DFT results

According to HSE06, the hexagonal GaAgSc (10-10) surface (P-62m) (19.2 Å film) has a work function φ of 3.90 eV.

At the PBEsol level, rhombohedral GaHgSbTe (R3m) shows an enthalpy of formation of -0.13 eV per atom.

According to HSE06, the monoclinic InPt₂Y (010) surface (P2₁/m) (6.5 Å film) (remark: doubtful: it includes the strain energy of another functional's geometry) has an E_surf of 1.35 J/m2.

According to r2SCAN, F on the Cl site (F_Cl) (2-fold site) in monoclinic PuK₂Cl₆ (C2/m) (1 in 24) has a total spin magnetic moment of the cell of 16 μ_B and a largest atomic spin magnetic moment of 3.853 μ_B.

At the HSE06 level, Sb on the Be site (Sb_Be) in B3 BeS (1 in 16) (remark: doubtful) shows a total spin magnetic moment of the cell of 0.250 μ_B and a largest atomic spin magnetic moment of 0.102 μ_B.

At the HSE06 level, the neutral S vacancy (V_S) (site 6 of 7) in trigonal Zn₃Cd₅S₇Se (P3m1) (48-atom cell, from the pure elements) (remark: doubtful: it includes the strain energy of another functional's geometry) shows an E_form of 2.71 eV.

According to WC, the trigonal TaCs₂Br₆ (0001) surface (P-3m1) (18.8 Å film) has a work function φ of 3.36 eV.

At the r²SCAN+SOC level, a neutral S vacancy (site 5 of 5) in TaW3S5Se3 (Cm) (24-atom cell) shows a density of states within about 0.4 eV of the Fermi energy of 0.299 states/eV per atom.

According to r2SCAN, a (110) film of TiFe2Rh (about 8 Å thick, with Mn for the outermost Fe) (remark: doubtful) has a work function φ of 4.53 eV.

At the DD-r²SCANH level, Hg on the Cd site (Hg_Cd) (next to 4 S) in trigonal Zn₃CdS₃Se (P3m1) (1 in 8) shows a theoretical width of the largest electronic gap close to EF of 2.241 eV and a theoretical electronic gap between occupied and empty levels of 2.241 eV.

At the LDA level, Cs substituting for Ba (12-fold site) in Ba2Ta2O7 (Cmcm) (1 in 8) (remark: doubtful: the moment doesn't fit the electron count, so bands are partly filled on this k-mesh) shows a total spin magnetic moment of the cell of 0.855 μ_B and a largest atomic spin magnetic moment of 0.054 μ_B.

According to MACE-MPA-0 (machine-learned potential), monoclinic Sc₂K₂TeSeS₂ (Cm) has an average volume per atom of 26.5 Å³ per atom.